* L21 NbRu2Al, zinc atom occupying an aluminum lattice site (ZnAl), substituted fraction x = 1/8: DFT-PBEsol electronic DOS in a window of about ±0.4 eV centered on the Fermi energy 0.271 states/eV per atom
* TaTiAl8 [P2/m, monoclinic]: WC electronic DOS in a window of about ±0.4 eV centered on the Fermi energy 0.553 states/eV per atom
* HfTaNbC3 [P3m1, trigonal]: DFT-PBEsol electronic DOS in a window of about ±0.4 eV centered on the Fermi energy 0.293 states/eV per atom
* MnS2 (manganese disulphide) [Pnma, orthorhombic]: DFT-PBEsol (remark: not the ground state) electronic DOS in a window of about ±0.4 eV centered on the Fermi energy 0.614 states/eV per atom, spin polarization P close to the Fermi level -24.63 %, highest spin moment of any atom 2.482 Bohr magnetons [experiment: MnS2 (Pa-3): ordered moment = 5 μB (for Mn, 4.2 K)]
* Nb3Mo3C5N [P31m, trigonal], bismuth atom occupying a niobium lattice site (BiNb), 16.7% Bi-doped: DFT-PBEsol electronic DOS in a window of about ±0.4 eV centered on the Fermi energy 0.460 states/eV per atom
* Ir2PtNiSi4 [Pm], neutral Si vacancy (site 3 of 4), 32-atom cell: DFT-r2SCAN electronic DOS in a window of about ±0.4 eV centered on the Fermi energy 0.274 states/eV per atom
* cubic europous fluoride, yttrium atom occupying a europium lattice site (YEu), 12.5% Y-doped: DFT-PBEsol electronic DOS in a window of about ±0.4 eV centered on the Fermi energy 0.391 states/eV per atom, spin polarization P close to the Fermi level 83.01 %, M_tot per cell 49.8 Bohr magnetons, highest spin moment of any atom 6.691 Bohr magnetons
* TaMoSe4, free-standing 2D crystal: DFT-PBE (remark: doubtful) electronic DOS in a window of about ±0.4 eV centered on the Fermi energy 0.511 states/eV per atom
* Ta2NbN3 [Cm, monoclinic], carbon atom occupying a nitrogen lattice site (CN) (next to 1 Nb and 5 Ta), 11.1% C-doped: DFT-PBE (remark: doubtful) electronic DOS in a window of about ±0.4 eV centered on the Fermi energy 0.228 states/eV per atom
* BiSbNi2 [P-6m2, hexagonal]: DFT-PBE electronic DOS in a window of about ±0.4 eV centered on the Fermi energy 0.584 states/eV per atom
* Ti5Ge3 [P63/mcm], neutral N interstitial, 32-atom cell: DFT-PBEsol electronic DOS in a window of about ±0.4 eV centered on the Fermi energy 0.702 states/eV per atom
* TiHf2C2N [I4mm, tetragonal], neutral vacant carbon site (VC) (next to 5 Hf and 1 Ti), supercell size: 30 atoms: RPBE electronic DOS in a window of about ±0.4 eV centered on the Fermi energy 0.251 states/eV per atom
* ordered WVS3.5Te0.5 [P3m1, trigonal]: DFT (LDA) electronic DOS in a window of about ±0.4 eV centered on the Fermi energy 0.459 states/eV per atom, highest spin moment of any atom 0.000 Bohr magnetons, spin polarization P close to the Fermi level -1.98 %
* C14 SrMg2 [P63/mmc, hexagonal], calcium atom occupying a strontium lattice site (CaSr), substituted fraction x = 1/12: DFT-PBEsol electronic DOS in a window of about ±0.4 eV centered on the Fermi energy 0.730 states/eV per atom
* Hf2Ni2Sn [P4/mbm]: DFT-PBE electronic DOS in a window of about ±0.4 eV centered on the Fermi energy 0.473 states/eV per atom
* cubic scandium(III) nitride, neutral vacant scandium site (VSc), supercell size: 32 atoms: DFT-PBE electronic DOS in a window of about ±0.4 eV centered on the Fermi energy 0.258 states/eV per atom
* FeCoNi [I4mm, tetragonal], neutral cobalt-on-iron antisite defect (CoFe), supercell size: 27 atoms: DFT-PBEsol electronic DOS in a window of about ±0.4 eV centered on the Fermi energy 1.109 states/eV per atom, spin polarization P close to the Fermi level -52.91 %, M_tot per cell 42.23 Bohr magnetons, highest spin moment of any atom 2.545 Bohr magnetons
* CSi7 [Amm2, orthorhombic], neutral silicon-on-carbon antisite defect (SiC), supercell size: 32 atoms: revPBE electronic DOS in a window of about ±0.4 eV centered on the Fermi energy 0.080 states/eV per atom
* rock-salt lanthanum monoantimonide [Fm-3m, cubic], neutral native antimony interstitial (Sb_i), supercell size: 32 atoms: DFT (LDA) (remark: doubtful) electronic DOS in a window of about ±0.4 eV centered on the Fermi energy 0.346 states/eV per atom
* Li3Ag3Sn2 [Pmmm], Au substituting for Li (next to 6 Ag, 2 Li and 4 Sn), 1 in 12: DFT-PBE electronic DOS in a window of about ±0.4 eV centered on the Fermi energy 0.295 states/eV per atom
* fluorite-type Al2Cu [Fm-3m], neutral Al vacancy, 24-atom cell: DFT-PBEsol electronic DOS in a window of about ±0.4 eV centered on the Fermi energy 0.334 states/eV per atom
* Ni7Si4 [P-6m2, hexagonal], aluminum atom occupying a silicon lattice site (AlSi) (3-fold site), 8.33% Al-doped: DFT-PBE (remark: doubtful: the average over energy may be far from the value at the Fermi level itself, and can even change the other way) electronic DOS in a window of about ±0.4 eV centered on the Fermi energy 0.514 states/eV per atom
* Ni3InBi [P-6m2, hexagonal]: DFT-PBE electronic DOS in a window of about ±0.4 eV centered on the Fermi energy 0.696 states/eV per atom
* MoP (molybdenum monophosphide) [P3m1, trigonal], sulfur atom occupying a phosphorus lattice site (SP), substituted fraction x = 1/18: rev-vdW-DF2 electronic DOS in a window of about ±0.4 eV centered on the Fermi energy 0.368 states/eV per atom
* KNi2Se2 [I4/mmm, tetragonal], manganese atom occupying a nickel lattice site (MnNi), substituted fraction x = 1/10: DFT-PBEsol electronic DOS in a window of about ±0.4 eV centered on the Fermi energy 1.009 states/eV per atom, spin polarization P close to the Fermi level 10.20 %, M_tot per cell 2.672 Bohr magnetons, highest spin moment of any atom 2.990 Bohr magnetons
* YNi2 [Fd-3m, cubic], cobalt atom occupying a nickel lattice site (CoNi), substituted fraction x = 1/16: DFT-PBE electronic DOS in a window of about ±0.4 eV centered on the Fermi energy 0.768 states/eV per atom
* La2AgCuSb4 [P-4m2]: DFT-PBE electronic DOS in a window of about ±0.4 eV centered on the Fermi energy 0.287 states/eV per atom
* WIrO4 [I41md], Sb substituting for Ir, 25% Sb: DFT-r2SCAN electronic DOS in a window of about ±0.4 eV centered on the Fermi energy 0.453 states/eV per atom
* Mg2Cd [Cmcm, orthorhombic], zinc atom occupying a magnesium lattice site (ZnMg) (next to 6 Cd and 6 Mg), substituted fraction x = 1/24: PBE+D3(BJ) (remark: doubtful) electronic DOS in a window of about ±0.4 eV centered on the Fermi energy 0.291 states/eV per atom
* HfN [P63/mmc], neutral Hf vacancy, 36-atom cell: rev-vdW-DF2 electronic DOS in a window of about ±0.4 eV centered on the Fermi energy 0.234 states/eV per atom
* rutile-type ruthenia: DFT-PBEsol electronic DOS in a window of about ±0.4 eV centered on the Fermi energy 0.640 states/eV per atom
* Zr8C3N5 [Cm, monoclinic]: DFT-PBEsol electronic DOS in a window of about ±0.4 eV centered on the Fermi energy 0.271 states/eV per atom